Task: estimate the GGA-PBE result for Sc4In3N7 in R-3m, No. 166 (biaxial ε∥ = +2%, (0001) plane).
Answer: (0001) out-of-plane strain -0.972 %

Task: estimate the GGA-PBEsol result for ordered Sn0.25Ge0.375Si0.375 in P3m1, No. 156.
Answer: mean atomic volume 24.4 Å3/atom

Q: What does GGA-PBEsol give for HoAuSn in F-43m, No. 216 ((001) in-plane biaxial strain of +3%, no out-of-plane cell relaxation)?
A: The net magnetization is 1.22 μB per atom.

Q: What does MACE-MPA-0 (machine-learned potential) give for antiperovskite Ca3NSb (cell parameters taken from Ca3NBi)?
A: The Hill-averaged shear modulus GH is 41.06 GPa, the E_Hill is 97.33 GPa, the second-order elastic constant C11 is 99.12 GPa, the second-order elastic constant C12 is 27.77 GPa, the second-order elastic constant C44 is 45.09 GPa and the isotropic Poisson ratio (VRH) is 0.185.

Q: What does PBE+D3(BJ) give for rubidium hydroxide in P21/m, No. 11 (remark: without LO-TO splitting)?
A: The ω_max(Γ) is 3708 1/cm.

Task: estimate the rev-vdW-DF2 result for SnGe2SeTe2 in P3m1, No. 156.
Answer: unit cell dimension a 4.224 Å, lattice constant c 10.72 Å, D_calc 5.997 g/cm³ and ⟨dNN⟩ 2.866 Å

Q: What does rSCAN give for huntite-type LaFe3B4O12 ((0001) in-plane biaxial strain of +1.5%, no out-of-plane cell relaxation) (remark: not the ground state)?
A: The largest single-site spin moment (m_max) is 4.186 μB.

Task: estimate the RPBE result for beryllium in P63/mmc, No. 194.
Answer: DOS near EF (about ±0.2 eV) 0.047 states/eV per atom